Computed values

Crystal, Symmetry, Case, Functional, Remark, Defect formation enthalpy ΔHf [eV]
cubic ScNi4Cu, "F-43m, No. 216", "neutral Cu-on-Ni antisite, pure-element reservoirs, 24-atom supercell", HSE06, doubtful: it includes the strain energy of another functional's geometry, 0.1
orthorhombic Mn2PtNi5, "Pbam, No. 55", "neutral Pt vacancy defect, pure-element reservoirs, 32-atom supercell", optPBE-vdW, doubtful: it includes the strain energy of another functional's geometry, 1.8
orthorhombic Sc4SbTe3, "Cmmm, No. 65", "neutral Sb vacancy defect, pure-element reservoirs, 32-atom supercell", r2SCAN, -, 2.9
trigonal In2Al6P5As3, "P3m1, No. 156", "neutral As-on-Al antisite (site 4 of 6), pure-element reservoirs, 64-atom supercell", optB86b-vdW, doubtful: it includes the strain energy of another functional's geometry, 2.4
cubic Nb6WAl, "Pm-3, No. 200", "neutral Nb-on-W antisite, pure-element reservoirs, 32-atom supercell", PBEsol, -, 0.2
Pt5SSe9, P3m1, "neutral Se interstitial, 45-atom cell, from the pure elements", r²SCAN+D3(BJ), "doubtful: the cell, or its vacuum, may be too small for this result", 1.7
monoclinic Cs2HfF4Cl2, "C2/m, No. 12", "neutral F vacancy defect, pure-element reservoirs, 36-atom supercell", PBEsol, -, 6.4
CsLaCdTe3, Cmcm, "neutral Te vacancy (5-fold site), 36-atom cell, from the pure elements", r2SCAN, -, 2.6
trigonal TaWSe2Te2, "P3m1, No. 156", "neutral Ta vacancy defect (next to 3 Se and 3 Te), pure-element reservoirs, 36-atom supercell", HSE06, doubtful: it includes the strain energy of another functional's geometry, 3.4
La2AgAl7, P-4m2, "neutral Al vacancy (site 3 of 5), 40-atom cell, from the pure elements", HSE06, doubtful: it includes the strain energy of another functional's geometry, 0.8
trigonal Na3MoCl6, "P-31c, No. 163", "neutral Na vacancy defect (site 2 of 2), pure-element reservoirs, 40-atom supercell", PBEsol, -, 2.7
triclinic Hf3Zr2C3N2, "P1, No. 1", "neutral Hf-on-Zr antisite (site 1 of 2), pure-element reservoirs, 30-atom supercell", r²SCAN+SOC, doubtful: it includes the strain energy of another functional's geometry, -0.1
cubic Hf6In2N, "Fm-3m, No. 225", "neutral Hf vacancy defect, pure-element reservoirs, 36-atom supercell", PET-MAD-S 1.6 (machine-learned potential), -, 2.0
Ta2W2S3Se5, P3m1, "neutral Se vacancy (site 1 of 5), 48-atom cell, from the pure elements", HSE06, doubtful: it includes the strain energy of another functional's geometry, 3.5
monoclinic LaIrCu, "C2/m, No. 12", "neutral Ir vacancy defect, pure-element reservoirs, 36-atom supercell", optPBE-vdW, doubtful: it includes the strain energy of another functional's geometry, 2.1
orthorhombic Y2Au4Zn5, "Fmmm, No. 69", "neutral Zn vacancy defect (site 1 of 3), pure-element reservoirs, 33-atom supercell", PET-OMAD-S (machine-learned potential), -, 1.1
cubic V6MoAl, "Pm-3, No. 200", "neutral Mo vacancy defect, pure-element reservoirs, 32-atom supercell", r2SCAN, -, 3.0
tetragonal Hf4CuS8, "I-4m2, No. 119", "neutral Hf vacancy defect, pure-element reservoirs, 26-atom supercell", mBEEF, doubtful: it includes the strain energy of another functional's geometry, 5.9
hexagonal HfZrN2, "P-6m2, No. 187", "neutral Hf vacancy defect, pure-element reservoirs, 48-atom supercell", PET-OMat-S (machine-learned potential), -, 3.8
rhombohedral In3Ga4P4As3, "R3m, No. 160", "neutral In vacancy defect (next to 3 As and 1 P), pure-element reservoirs, 42-atom supercell", r2SCAN, -, 3.1
hexagonal LaScCu4, "P6/mmm, No. 191", "neutral H in an interstitial position, pure-element reservoirs, 24-atom supercell", r2SCAN, -, -0.3
CaPdNi2, R-3m, "neutral Ni vacancy, 36-atom cell, from the pure elements", r2SCAN, -, 1.1
HgCdSeTe, R3m, "neutral Te-on-Hg antisite, 28-atom cell, from the pure elements", PBEsol, -, 1.6
Zr3PbO8, I-42m, "neutral Zr vacancy (4-fold site), 24-atom cell, from the pure elements", r²SCAN+rVV10, -, 17.1